Simulation summary

scheelite-type WCaO4, +2% [001] uniaxial strain, lateral dimensions fixed; optB88-vdW; calculated minimum vertical band gap 3.876 eV